DFT results

| Formula | Symmetry | Functional | Shear modulus G [GPa] | E [GPa] |
|---|---|---|---|---|
| Na2Ti6O11 | C2/m | r2SCAN | 58 | 150 |